Computed values

| formula | space group | case | method | remark | CBM effective mass [m_e] |
|---|---|---|---|---|---|
| BaCaSbBr | R-3m, rhombohedral | - | LAK | - | 0.67 |
| HfZrGe2O8 | C2/m | - | revTPSS | - | 0.35 |
| Al₇P₄Sb₃ | R3, rhombohedral | (11-20) in-plane biaxial strain of -1% | DFT-r2SCAN | doubtful | 0.32 |
| AlGaTe₃ | Pmm2, orthorhombic | - | DFT-r2SCAN | - | 0.25 |
| tetragonal CHN | I4mm | - | optB86b-vdW | - | 1.08 |
| C₂Cl₄N₃P | Cmcm, orthorhombic | under an applied pressure of 1.5 GPa | HSE06+D3 | - | 3.05 |
| Rb₂CaHgF₆ | Fm-3m, cubic | - | rMS-RPBEl | - | 0.81 |
| C₁₈H₁₀Cl₂O₂S₂ | P-1, triclinic | under an applied pressure of 4 GPa | rVV10 | doubtful: the cell isn't fully relaxed | 4.25 |
| C₆H₆F₈O₆ | C2/c, monoclinic | under an applied pressure of 2 GPa | r2SCAN+D3(BJ) | - | 2.90 |
| C20H8S2 | P21/c | at 4.5 GPa | HSE06+D3(BJ) | - | 2.38 |
| Rb2MgCl2Br2 | I4/mmm | - | DFT-r2SCAN | - | 0.38 |
| PbZn3S2Se2 | Cmm2 | - | DFT-r2SCAN | - | 0.30 |
| LaLuAl₂O₆ | P4/mmm, tetragonal | under an applied pressure of 6 GPa | DFT-HSE06 | - | 0.45 |
| rhombohedral ScCuO₂ | - | ε_biax = +4.5% in the (11-20) plane, all other strains zero | TASK | - | 0.74 |
| CsK₂TlCl₄ | P2/m, monoclinic | (010) in-plane biaxial strain of +0.5% | DFT (LDA) | - | 0.64 |
| Cd₃S₂Te | Cm, monoclinic | (001) in-plane biaxial strain of +1.5% | DFT-r2SCAN | - | 0.12 |